First-principles data

HISS gives Sb on Si's site near the interface of SiO2 on Si(001) (model 3) (1.2 Å into the amorphous SiO2 from interface 2, at a site bonded to 4 O) (remark: one site in one model; shallow levels aren't counted; includes a wider rearrangement of the stack) a stable charge with the Fermi level at the VBM of Si of 1 e and a stable charge with the Fermi level at the CBM of Si of -1 e.